Computed values

PBEsol on r2SCAN geometries gives an Zn atom dissolved interstitially in amorphous W₅₀Si₂₀N₃₀ (atom relaxed after insertion at the largest voids, unweighted mean over sites) (remark: not checked against measurements; a learned potential made the glass; the glass settled further at some sites) a solution energy with respect to elemental bulk Zn of 0.54 eV.